Simulation summary

formula & space group & case & functional & remark & result \\
\hline
CsRbAuCl & R3m & (11-20) surface, 7.2 Å film & vdW-DF-cx & - & IP 4.02 eV \\
rhombohedral Pt$_{3}$Se$_{4}$Te$_{2}$ & R3, #146 & As$_{\mathrm{Te}}$ center (site 2 of 2), 1/8 substitution & r²SCAN & - & near-Fermi-level density of states (DOS, window half-width ≈ 0.4 eV) 0.250 states/eV per atom \\
monoclinic iron(II) niobate & C2/m, #12 & (010) slab, 3.7 Å thin film & GGA-PBEsol & - & surface formation energy 0.63 J/m2 \\
YCuS2 & P212121 & (001) surface, 6.2 Å film & PET-OMat-S (machine-learned potential) & - & surface formation energy 0.42 J/m2 \\
orthorhombic CaMgLaPt$_{2}$ & F222, #22 & - & HSE & - & calculated band gap E$_{g}$ 0.00 eV \\
Ba2Sc2O5 & P4/mmm & Ti substituting for Sc, 1 in 8 & r²SCAN & - & a-axis length 4.127 angstrom; c-axis lattice parameter 8.231 angstrom; mean dopant–neighbour distance over the 5 closest atoms 1.946 angstrom; relative change in mean atomic volume -1.191 % \\
trigonal MgYIn & P31m, #157 & Mn$_{\mathrm{Mg}}$ center, 1/9 substitution & HSE & - & near-Fermi-level density of states (DOS, window half-width ≈ 0.4 eV) 0.223 states/eV per atom; spin polarization ratio near the Fermi energy -9.66 %; M$_{tot}$ per cell 4.891 μ_B; largest local magnetic moment (spin contribution) 4.622 μ_B \\
rhombohedral ordered Cd$_{0.6}$Zn$_{0.4}$Se$_{0.2}$Te$_{0.8}$ & R3m, #160 & (11$\bar{2}$0) slab, 8.8 Å thin film & HSE & - & surface formation energy 0.23 J/m2 \\
Hf2MoPt & P4/mmm & - & r²SCAN & - & a-axis length 3.338 angstrom; c-axis lattice parameter 6.473 angstrom \\
Ti3VC2Sb2 & P3m1 & (11-20) surface, 6.4 Å film & GGA-PBEsol & - & surface formation energy 1.98 J/m2 \\
monoclinic BaBiO3 & C2/m & - & MACE-MPA-0 (machine-learned potential) & - & E$_{f}$ -1.98 eV/atom \\
MoCo2Ni & I-4m2 & (100) surface, 3.5 Å film & r²SCAN & - & total magnetic moment per atom 0.85 Bohr magnetons per atom \\
monoclinic W$_{2}$MoSe$_{4}$Te$_{2}$ & Cm, #8 & - & HSE06+D3 & - & mean atomic volume 21.8 Å³/atom \\
trigonal Hg$_{5}$ZnTe$_{6}$ & P3m1, #156 & Va$_{\mathrm{Hg}}^{×}$ center (site 5 of 5), periodic cell with 48 atoms & HSE & doubtful: the run may have ended in a false, metastable or unconverged electronic or spin state & calculated largest gap near E$_{F}$ 0.223 eV; calculated HOMO-LUMO gap 0.000 eV; M$_{tot}$ per cell 0.499 μ_B; largest local magnetic moment (spin contribution) 0.032 μ_B \\
scheelite-type ScVO4 & I41/a & (001) surface, 10.6 Å film & LDA & doubtful: it includes the strain energy of another functional's geometry & surface formation energy 0.91 J/m2 \\
monoclinic ordered In$_{0.875}$Al$_{0.125}$P$_{0.875}$As$_{0.125}$ & Pm, #6 & Va$_{\mathrm{In}}^{×}$ center (site 4 of 7), periodic cell with 32 atoms & LDA & doubtful & M$_{tot}$ per cell 0.001 μ_B; largest local magnetic moment (spin contribution) 0.000 μ_B \\
AgCu2Zn3 & P4/mmm & - & HSE & - & calculated band gap E$_{g}$ 0.00 eV \\
MgZrZn2 & Fm-3m & - & HSE & - & near-Fermi-level density of states (DOS, window half-width ≈ 0.2 eV) 0.282 states/eV per atom; average Fermi velocity 6.266 10⁵ m/s \\
cubic MgPd$_{2}$Ga & Fm$\bar{3}$m, #225 & Va$_{\mathrm{Ga}}^{×}$ center, 32-atom host supercell, chemical potentials taken from the elemental phases & PET-OMAD-S (machine-learned potential) & - & defect formation enthalpy ΔH$_{f}$ 2.12 eV \\
rhombohedral ZnRhF$_{6}$ & R$\bar{3}$, #148 & - & PET-OMat-S (machine-learned potential) & - & mean atomic volume 13.1 Å³/atom \\
Ni3Zn3Ga & R-3m & Si substituting for Ga, 1 in 4 & r²SCAN+SOC & - & near-Fermi-level density of states (DOS, window half-width ≈ 0.4 eV) 0.436 states/eV per atom \\
orthorhombic Nb$_{2}$B$_{3}$ & Cmcm, #63 & (001) slab, 6.2 Å thin film & r²SCAN+SOC & - & work function φ 4.31 eV \\
orthorhombic ordered Sr$_{0.5}$Ca$_{0.5}$IrIn$_{4}$ & Pmm2, #25 & - & r²SCAN & - & near-Fermi-level density of states (DOS, window half-width ≈ 0.4 eV) 0.266 states/eV per atom; enthalpy of mixing ΔH$_{mix}$ from the Pmma end members SrIrIn$_{4}$ and CaIrIn$_{4}$ 1.709 meV atom⁻¹ \\
tetragonal LaRuGe & P4/nmm, #129 & (100) slab, 17.2 Å thin film & r²SCAN & - & work function φ 3.19 eV \\